Calculated properties

Q: What does DFT-r2SCAN give for TiWB2 (Pmc21)?
A: The density is 10.26 g/cm3, the signed distance to the hull of all other phases (positive above) is 18 meV per atom, the cohesive energy is 7.07 eV per atom and the N(EF) is 0.16 per eV per atom.